DFT results

[DFT-HSE06] Ba2BiGaO6 [Fm-3m]: calculated band gap = 0.31 eV
[DFT-HSE06] Li4Mn(O2)3 [R3c]: calculated band gap = 3.23 eV
[GW (G₀W₀@r²SCAN)] Li3MoO5 [R-3m]: calculated band gap = 5.43 eV
[DFT-HSE06] AgMg2(PO4)2 [I4cm]: calculated band gap = 2.36 eV